| Crystal | Space group | Method | Result |
|---|---|---|---|
| CuPdCa4 | C2/c | DFT (r2SCAN) | C_abs/V of a small sphere in water (400–700 nm) 52 μm²/μm³; C_abs/V of a small sphere in water (700–1350 nm) 5.3 μm²/μm³ |
| NbHfSc14 | Amm2 | DFT (r2SCAN) | Vzz(Hf) -14.7 ×10²¹ V/m²; electric field gradient asymmetry η at the hafnium nucleus 0.90; magnitude of the Hf quadrupole coupling constant 1200 MHz; highest ν_NQR(Hf) 235 MHz; Vzz(Nb) 4.51 ×10²¹ V/m²; electric field gradient asymmetry η at the niobium nucleus 0.80 |
| RbK5I6 | C2/m | r2SCAN+rVV10 | volume per atom 43.9 A^3/atom |
| UY3S6 | P21/m | DFT (r2SCAN) | calculated Eg 0.00 eV |
| Ti2CaSrN4 | P4mm | DFT (r2SCAN) | hull distance 10 meV/atom; E_coh per atom 5.66 eV/atom; D_calc 4.15 g/cm3 |
| TaSrTlS4 | P21/m | r2SCAN+rVV10 | Vzz(Ta) -10.2 ×10²¹ V/m²; electric field gradient asymmetry η at the tantalum nucleus 0.57; magnitude of the Ta quadrupole coupling constant 782 MHz; highest ν_NQR(Ta) 162 MHz |
| NbRh5Zn2 | I4/mmm | DFT (r2SCAN) | Drude plasma energy ħΩ_p 3.94 eV; √⟨v_F²⟩ 3.89 ×10⁵ m/s; product of resistivity and mean free path 13.6 ×10⁻¹⁶ Ω m²; lowest Drude plasma frequency 3.65 eV; max. plasma freq. 4.08 eV; product of resistivity and electron mean free path along the most favourable axis 13.3 ×10⁻¹⁶ Ω m² |
| VMnLiF6 | P42nm | r2SCAN+U shifted to the HSE06 gap | direct absorption onset at α = 1 μm⁻¹ 4.17 eV; calculated absorption edge offset above Eg 0.58 eV; direct absorption onset at α = 10 μm⁻¹ 6.54 eV; direct-transition absorption coefficient α(589 nm) 0.00 per μm; maximum theoretical PV efficiency for a 0.5-micrometer-thick absorber (direct absorption only) 0.1 % |